Q: What does r2SCAN give for N on Si's site with added H near the interface of SiO2 on Si(001) (model 3) (0.8 Å into the amorphous SiO2 from interface 1) (remark: one site in one model; includes a wider rearrangement of the stack; its rebonding leaves an atom further out short of a bond; the passivant doesn't stay bonded at the defect; its depth differs with its charge; not checked against measurements)?
A: The binding energy (positive if bound) relative to a free H atom (charge +1 before and after) is 1.28 eV.

Q: What does DD-r2SCAN give for the Ge_Al–Sc_Al center in aluminum nitride (energetically preferred configuration in each charge state) (remark: not checked against measurements)?
A: The relaxation volume (charge -1, Fermi level at the valence band top) is 14.6 Å³, the relaxation volume (charge -1, Fermi level at the conduction band bottom) is 7.6 Å³, the slope of the formation energy with tensile biaxial strain in the (001) plane (charge -1, Fermi level at the valence band top) is -350 meV/%, the slope of the formation energy with tensile strain under uniaxial stress along [100] (charge -1, Fermi level at the valence band top, minimum over orientations) is -139 meV/% and the slope of the formation energy with tensile strain under uniaxial stress along [100] (charge -1, Fermi level at the valence band top, maximum over orientations) is -118 meV/%.

Task: estimate the harmonic transition-state theory on r2SCAN+rVV10//rev-vdW-DF2 result for the reaction Mo((CH3)3CNH)((CH3)3CN)N* → Mo((CH3)3CN)N* + (CH3)3CNH* on Mo/N-terminated β-Mo2N(001) (remark: the same calculation in rev-vdW-DF2 missed its lab check on barriers; the program warned about an electronic state).
Answer: log10 of the backward rate constant in s⁻¹ (300 °C, per site at unit coverages) 8.7

Task: estimate the r2SCAN+rVV10 result for a shorted capacitor of polar (Pca21) HfO2 (001) between Cr(110) electrodes (8 cation planes thick, bcc Cr strained to fit the film, abrupt single-domain model, polarization counted from cubic fluorite) (remark: this method missed its lab check; the electrode is strained by up to 5.4%; sensitive to spin; includes any change in the interface's bonding).
Answer: change in the electron barrier on polarization switching (pointing away from the electrode minus toward it) -0.14 eV and effective screening length -0.011 Å

Task: estimate the transition-state theory on r2SCAN+rVV10 result for an isolated sodium adatom on TiN(111) with NH groups filling all nitrogen sites of the next growth layer (remark: this method missed its lab check on barriers; an idealized termination).
Answer: rate per path of hopping in the easiest direction (25 °C) 2.3e+07 s⁻¹, rate per path of hopping in the easiest direction (100 °C) 2.8e+08 s⁻¹, rate per path of hopping in the easiest direction (250 °C) 4.8e+09 s⁻¹ and rate per path of hopping in the easiest direction (400 °C) 2.3e+10 s⁻¹

Task: estimate the PBEsol on rescaled r2SCAN geometries result for a freestanding 0.45 nm (001) film of Cu₃Al (Pmmn) (Al/Cu termination on both sides with the cut 0.77 Å above the next Cu layer, 4 atomic layers, axes chosen so that a is shorter than b) (remark: not checked against measurements).
Answer: excess energy over the bulk crystal (0 K) 0.519 eV/atom and excess energy per nominal surface area (0 K) 1.55 J/m²

Task: estimate the HISS result for a Si dangling bond (backed by two Si and one Ge, a centre of the Pb family) near the interface of SiO₂ on Si₀.₅Ge₀.₅(001) coherently strained to Si (0.9 Å into the Si0.5Ge0.5 from interface 1, total charge 0, reaction: Si-Cl + H2O → Si-OH + HCl) (remark: one path at one site in one model; not checked against measurements).
Answer: forward barrier 0.71 eV, reverse barrier 0.27 eV and reaction energy (final less initial state) 0.43 eV

Task: estimate the DD-RSH-CAM result for a Cᵢ center in rock-salt lead selenide (remark: a lower state may be missing; a charge may not be stable; a further charge may be stable; this method missed its lab check).
Answer: highest stable charge 2 e and lowest stable charge -2 e

Task: estimate the PBEsol ΔSCF on r2SCAN+rVV10 geometries result for a C atom (in C5H14NSi; bonded to 3 H and Si; one of 3 alike) of reacted SiMe3(NMe2) (split into C5H14NSi (on Ti) and H (on Ti)) on bare Ti(0001) (coverage 0.84 per nm²) (remark: its lab check passed, but had no case like this; other products may be lower; the hole is probably overscreened in this small cell; a charge-transfer final state, so the main line may lie higher).
Answer: core-level C 1s binding energy (from the Fermi level, calibrated to one measured line) 285.24 eV

Q: What does r2SCAN give for one impact of a neutral 25 eV Ar atom on GaN(0001), with three Cl for every four top Ga atoms (incident along the normal, aimed at a point 0.1 Å from the highest atom, which is Cl, on a line that passes 0.13 Å from Cl 2.1 Å above the top and 0.40 Å from Ga at the top, slab at 0 K, at the moment of the greatest force on the projectile) (remark: not checked against measurements; one trajectory, not a mean)?
A: The potential energy (relative to the slab at rest and the projectile far away) is 13.47 eV.

Q: What does LC-ωPBE-D3(BJ)/SMD//B3LYP-D4 give for the Si etch reaction in which HF₂⁻(aq) accompanied by NH₄⁺(aq) cleaves the Si-Si bond of the model cluster SiH(OH)₂-SiH₃ (3 more waters included explicitly, 1 mol dm⁻³ etchant with its components already associated, proceeds associatively) (remark: this method missed its lab check)?
A: The Gibbs energy of the reactant complex relative to the separated reactants (25 °C) is 18.8 kJ/mol, the Gibbs energy of the first transition state relative to the separated reactants (Si-F forms, 25 °C) is 51.2 kJ/mol, the Gibbs energy of the first intermediate relative to the separated reactants (adduct, 25 °C) is 39.9 kJ/mol, the Gibbs energy of the second transition state relative to the separated reactants (Si-Si breaks, 25 °C) is 78.4 kJ/mol, the Gibbs energy of the second intermediate relative to the separated reactants (with the bond broken and a new group on the center, 25 °C) is 62.0 kJ/mol and the Gibbs energy of the product complex relative to the separated reactants (25 °C) is -103.6 kJ/mol.

Task: estimate the HSE06 ΔSCF on r2SCAN geometries result for the Sn_Si–Naᵢ center in α-quartz silica (P3₂21) (charge +1, atom: Na with 6 O at 2.19 to 2.47 Å and 1 Si at 2.79 Å, part of the defect) (remark: such values missed their lab check, which had only other elements).
Answer: core-level Na 1s binding-energy shift (relative to interstitial Na at charge +1) -0.12 eV

Q: What does transition-state theory with Eckart tunneling on PW6B95-D3(BJ)//ωB97X-D3(BJ) give for the gas-phase silylation MoHCp(CO)3 + Si2H6 → Mo(SiH3)Cp(CO)3 + SiH4 (remark: not checked against measurements)?
A: The log10 of the rate constant in cm³ molecule⁻¹ s⁻¹ (100 °C, high-pressure limit) is -49.9, the log10 of the rate constant in cm³ molecule⁻¹ s⁻¹ (200 °C, high-pressure limit) is -42.5, the log10 of the rate constant in cm³ molecule⁻¹ s⁻¹ (300 °C, high-pressure limit) is -37.7 and the log10 of the rate constant in cm³ molecule⁻¹ s⁻¹ (400 °C, high-pressure limit) is -34.2.

Q: What does HSE06 give for the Te_Si–Zn_Si center in silicon (energetically preferred configuration in each charge state)?
A: The relaxation volume (charge 0) is 14.2 Å³, the slope of the formation energy with tensile biaxial strain in the (001) plane (charge 0) is -110 meV/%, the slope of the formation energy with tensile strain under uniaxial stress along [110] (charge 0, minimum over orientations) is -57 meV/% and the slope of the formation energy with tensile strain under uniaxial stress along [110] (charge 0, maximum over orientations) is -45 meV/%.

Task: estimate the HSE06 on r2SCAN geometries result for a Zn atom (neighbours O at 1.91, 1.96 and 2.07 Å; H at 1.60 Å; nearest metal Zn at 2.82 Å; 1.6 Å from the defect) at an O vacancy with one H 2.3 Å away (charge -1; as H on metal; the missing O was bonded to 1 In and 3 Zn; the metals nearest to the vacant site are In at 1.5 Å, Zn at 1.7 Å, Zn at 1.9 Å, Zn at 2.4 Å and Zn at 3.4 Å) in amorphous In-Zn oxide (In:Zn = 1:1) (remark: such values missed their lab check; a learned potential made the glass; it may ionize in a larger cell; metals trap two of the electrons, and in HSE06 such forms are almost never as stable as charge +1; the sign means little, as η is near 1).
Answer: quadrupole coupling C_Q of ⁶⁷Zn 23.4 MHz and field-gradient asymmetry η 0.93

Task: estimate the r2SCAN+rVV10 result for tetragonal (P42/nmc) ZrO₂ with uncompensated O vacancies on 1.56% of the O sites (Zr₃₂O₆₃ supercell in its lowest-energy orientation, clamped to the 0% biaxially strained (001) plane of the polar phase) (remark: this method missed its lab check).
Answer: energy relative to the polar Pca21 film 30.2 meV per formula unit

Q: What does HISS + transition-state theory with r2SCAN prefactors give for an O vacancy in amorphous In-W oxide (In:W = 5:1) (mean over sites) (remark: a learned potential made the glass; not checked against measurements)?
A: The log10 of the lowest-barrier hop's rate per second (charge +2, the vacancy moves, at 100 °C) is 3.5, the log10 of the lowest-barrier hop's rate per second (charge +2, the vacancy moves, at 250 °C) is 6.1 and the log10 of the lowest-barrier hop's rate per second (charge +2, the vacancy moves, at 400 °C) is 7.6.

Task: estimate the r2SCAN on HSE06 geometries result for the Si_Al–Hᵢ center in theta-alumina (charge +1, spin 1/2, on the Al site with 4 O at a mean 1.77 Å, about C1 symmetry, nucleus: O with 1 Si at 1.66 Å and 2 Al at 1.91 to 1.96 Å, 2.16 Å from the atom with the most spin) (remark: this charge is never the stable one; the sign means little, as η is near 1).
Answer: quadrupole coupling eQVzz/h of ¹⁷O -3.86 MHz

Q: What does r2SCAN ΔSCF on r2SCAN+rVV10 geometries give for an O atom (in C8H19N2OW; bonded to H and W, and to Hf of the surface) of the adsorbed product of the step O-W(NtBu)2(NMe2)* + H2O → O-W(NtBu)2(OH)* + HNMe2 (earlier: W(NtBu)2(NMe2)2 binds at O-H and loses NMe2 as HNMe2) on surface-hydroxylated m-HfO₂(1̄11) (2.3 OH_t and 2.3 OH_br per nm²) (adsorbed at an areal density of 0.76/nm²) (remark: its lab check passed, but had no case like this; the product may have lower forms)?
A: The core-level O 1s binding energy (from the vacuum level of the adsorbate-free surface, calibrated to one measured line) is 537.54 eV, the core-level O 1s binding-energy shift (relative to the substrate's own line) is 2.34 eV, the initial-state part of the O 1s shift (relative to the substrate's own line) is 1.49 eV and the final-state (screening) part of the O 1s shift (relative to the substrate's own line) is 0.85 eV.

Task: estimate the transition-state theory on r2SCAN+rVV10 result for the reaction Ti-O + H2 → Ti-H + H-O of one molecule with one Ti-O bond in amorphous phase of SrTiO₃ (one typical site, d(Ti–O) = 1.74 Å, ∠Ti–O–X = 111°, 127° and 142° to this bond, attacked Ti coordination 5 O, leaving O coordination 1 Ti + 3 Sr) (remark: not checked against measurements; a learned potential made the glass; other bonds change too; the search is unsure in glasses with a metal; reducing the cations instead may be far more favourable; includes the molecule's move from another atom, where it may react more easily; the attacked bond doesn't fully break; no tunnelling or back reaction).
Answer: log10 of the rate constant in s⁻¹ (once the molecule is beside the bond, 400 °C) 5.3 and log10 of the rate constant in s⁻¹ (once the molecule is beside the bond, 900 °C) 8.4

Task: estimate the r2SCAN+rVV10//rev-vdW-DF2 result for the reaction Mo(PhEt)2* → Mo(cyclo[C(CHCH3)CHCHCHCHCH])(PhEt)* + H* on Mo(110) precovered with 9.1 CO per nm² (1.75 nm² cell, PhEt: ethylbenzene) (remark: the same calculation in rev-vdW-DF2 missed its lab check on clean surfaces' barriers; it binds differently on the clean surface).
Answer: energy of the transition state less that on the clean surface, both relative to the gas 0.34 eV

Q: What does DD-RSH-CAM give for interstitial C in InAl3As4 (P-43m) (an ordered alloy) (remark: a lower state may be missing; this method missed its lab check)?
A: The transition level above valence band (+1/0) is 0.96 eV, the transition level below conduction band (+1/0) is 1.30 eV, the transition level above valence band (0/-1) is 1.45 eV and the transition level below conduction band (0/-1) is 0.80 eV.

Q: What does HSE06 give for a vacancy on the Ga site near the interface of Al₂O₃ and As-terminated In₀.₅Ga₀.₅As (001) (depth 2.4 Å in In₀.₅Ga₀.₅As from interface 2, the lower (001) In₀.₅Ga₀.₅As face, As-terminated, in contact with Al₂O₃, bonded to 4 As) (remark: one site in one model; the defect moves or rebonds away from this site)?
A: The net spin moment (charge state +3) is 0.00 μB and the shortest distance across the vacancy, As-As (charge state +3) is 2.43 Å.

Task: estimate the B3LYP-D4/C-PCM result for the intermediate in the aqueous oxidation of the Si-H bond of Si(OH)3-H by H2O2 with HCl (3 further explicit waters, etchant at 1 mol/L, its parts already together, multistep oxidation; at this point: adduct).
Answer: Si-H distance (bond to the leaving group) 1.476 Å